Calculated properties

Formula & Space group & Theory & Result \\
\hline
TaWNb$_{2}$ & Fm-3m, no. 225 & DFT-PBE & density of states N(E) averaged over approximately E$_{F}$ ± 0.2 eV 1.002 states/eV per atom; mean Fermi velocity ⟨v$_{F}$⟩ 6.422 10⁵ m/s \\
BaIr2P2 & I4/mmm & DFT (LDA) & density of states N(E) averaged over approximately E$_{F}$ ± 0.2 eV 0.519 states/eV per atom \\
BaB$_{2}$H$_{2}$ & P-3m1, no. 164 & LAK & density of states N(E) averaged over approximately E$_{F}$ ± 0.2 eV 0.025 states/eV per atom \\
C15 SrIr$_{2}$ & - & DFT-PBEsol & density of states N(E) averaged over approximately E$_{F}$ ± 0.2 eV 1.018 states/eV per atom; free-carrier plasma energy averaged over all directions 3.365 eV; direction-averaged resistivity scaling figure of merit (ρ$_{0λ}$) 13.36 10⁻¹⁶ Ω m² \\